Computed values

- freestanding ZrO₂ membrane with (112) faces and 5 cation layers, derived from the tetragonal P42/nmc polymorph, indexed on a 3.6 × 3.6 × 5.2 Å cell, bare, held to its symmetry: r2SCAN+rVV10 (remark: not checked against measurements; keeps its phase only while its symmetry is held) effective coordination number (ECN) in cation layer 1 from the surface, top and bottom averaged 5.0, effective coordination number (ECN) in cation layer 2 from the surface, top and bottom averaged 6.5, effective coordination number (ECN) in cation layer 3 from the surface, top and bottom averaged 7.3
- a free-standing (110) film of 8 cation layers cut from monoclinic (P21/c) Hf0.5Zr0.5O2, Hf and Zr in alternate planes, with 4 H2O taken up on each face per 38 Å² cell: r2SCAN+rVV10 (remark: not checked against measurements; some molecules are loosely bound and turn easily; sensitive to the arrangement of H) effective coordination number (ECoN) of cation layer 1 from the higher-vacuum-level surface 6.7, effective coordination number (ECoN) of cation layer 2 from the higher-vacuum-level surface 6.8, effective coordination number (ECoN) of cation layer 3 from the higher-vacuum-level surface 6.7, effective coordination number (ECoN) of cation layer 4 from the higher-vacuum-level surface 6.8, effective coordination number (ECoN) of cation layer 5 from the higher-vacuum-level surface 6.8, effective coordination number (ECoN) of cation layer 6 from the higher-vacuum-level surface 6.7
- a free-standing (100) film of 6 cation layers cut from polar orthorhombic (Pca21) HfO2, polar axis c, with 1 × (O replaced by 2 F) on each face per 25 Å² cell: r2SCAN+rVV10 (remark: not checked against measurements) effective coordination number (ECN) in cation layer 1 from the surface, top and bottom averaged 6.1, effective coordination number (ECN) in cation layer 2 from the surface, top and bottom averaged 6.6, effective coordination number (ECN) in cation layer 3 from the surface, top and bottom averaged 6.8